First-principles data

aluminum antimonide AlSb, point defect As_Al, neutral
functional: r²SCAN
distance between As and its nearest Sb neighbour: 2.78 Å
As–Sb stretching force constant for the nearest Sb atom: 3.8 eV/Å²
2nd to 4th shortest As–Sb interatomic distance: 2.80 Å
k_stretch(As–Sb) for the 2nd–4th closest Sb atoms to As: 3.3 eV/Å²